DFT results

hexagonal Al3IrNi2Y3 (P-62m, no. 189), (11-20) face, NM calculation by r2SCAN meta-GGA => surface formation energy 1.46 J m⁻²
hexagonal NbSe2 (0001) deposited on cubic CoSi (111) by r2SCAN+rVV10 => work of separation W_sep 2.16 J m⁻², shortest interatomic distance across the interface 2.31 Å, CPD 0.938 eV
D024 Al3Dy by r2SCAN meta-GGA => volumetric mass density 5.30 g/cm3, ΔE vs. competing phases 6 meV atom⁻¹, electronic density of states at the Fermi level N(EF) 0.23 per eV per atom [experiment: Al3Dy (phase not stated): density = 5.267 g/cm³ (X-ray density)]
hexagonal ZrO (P-62m, no. 189), partner: Pt(111), face: (1 0 0) by r2SCAN+rVV10 => DFT (r2SCAN+rVV10) work of adhesion to the platinum (111) surface 4.54 J m⁻², Wad/W_coh with Pt(111) (r²SCAN+rVV10) 1.08
fluorite CaF2 (111) deposited on scheelite-type SrZnF4 (112) by r2SCAN+rVV10 => work of separation W_sep 1.15 J m⁻², shortest interatomic distance across the interface 1.98 Å, interfacial dipole shift -0.0811 eV
orthorhombic AlGaN2 (110) [wurtzite (10-10)]/monoclinic Nb2O5 (001) heterostructure, coincidence cell 3 by r2SCAN+rVV10 with HSE06 band edges => band offset VBM(AlGaN2) − VBM(Nb2O5) 1.92 eV, band offset CBM(AlGaN2) − CBM(Nb2O5) 2.21 eV
P21/c HfO2(11-1) on P-421m BaS3(100) by r2SCAN+rVV10 => work of separation W_sep 0.720 J m⁻², shortest interatomic distance across the interface 2.62 Å, interfacial dipole shift -0.243 eV
hexagonal SnTi6N3 (P63/mmc, no. 194) by r2SCAN meta-GGA => largest atom-resolved magnetic moment 0.23 μB, saturation magnetic polarisation Js 0.00 T, magnitude of the spin polarization at the Fermi level 0.00 %, energy by which FM order is favored over the best competing order -8 meV per magnetic atom
cubic ZnGa2O4 (110) deposited on mullite-type Bi2Al4O9 (100) by r2SCAN+rVV10 => work of separation W_sep 1.26 J m⁻², shortest interatomic distance across the interface 1.86 Å, interfacial dipole shift 1.14 eV
P-6m2 MoP(0001) on P-6m2 ZrTe(10-10) by r2SCAN+rVV10 => work of separation W_sep 2.30 J m⁻², shortest interatomic distance across the interface 2.66 Å, CPD -0.357 eV
wurtzite-derived MgGeN2 by r2SCAN+rVV10 => magnetic moment 0.00 μ_B/atom
orthorhombic AlNi4Ho (Cmmm, no. 65), (131) face, NM calculation by r2SCAN meta-GGA => work function 4.19 eV